Simulation summary

According to ωB97M-V//ωB97X-D3(BJ), the gas-phase reaction HfCl4 + Si(OCH3)(OSiH3)3 → Hf(OSi(OSiH3)3)Cl3 + CH3Cl (second reactant: a molecular model of a methoxy group; surface modeled: silica) (remark: not checked against measurements; another of the model's groups binds in the highest saddle, which may lie too low) has an activation enthalpy ΔH‡ at 298 K for the singlet pathway from isolated reactants of 128.2 kJ/mol.

According to ωB97M-V//PBE0-D3(BJ) in PySCF, the gas-phase reaction TaBr5 + H2 → TaHBr4 + HBr (remark: not checked against measurements) has an enthalpy of activation, ΔH‡, at T = 298 K for a single step, with separated reactants as the zero of enthalpy of 105.1 kJ/mol.

According to rev-vdW-DF2//PBE0-D3(BJ), the gas-phase reaction Ta(CH3)3Cl2 → Ta(CH2)(CH3)Cl2 + CH4 (remark: the same calculation in ωB97M-V missed its lab check on main-group barriers) has a ΔH‡ at 298 K for one step of 142.6 kJ/mol.

At the r²SCAN-D4//ωB97X-D3(BJ) level, the silyl-transfer reaction Nb(CH3O)5 + Si2H6 → Nb(CH3O)4(SiH3) + SiH3OCH3 in the gas phase (remark: not checked against measurements) shows an activation enthalpy ΔH‡ at 298 K for the singlet pathway from isolated reactants of 74.2 kJ/mol.